{"compound": "GeSi2", "space_group": "Pmna", "system": "neutral Si vacancy (next to 4 Si), 24-atom cell, Si-rich", "method": "TPSS", "remark": "doubtful: it includes the strain energy of another functional's geometry", "formation energy E_f [eV]": 2.87}
{"compound": "Y2ScGaN", "space_group": "P4/mmm", "system": "neutral Ga-on-Sc antisite, 30-atom cell, from the pure elements", "method": "r2SCAN", "formation energy E_f [eV]": 1.68}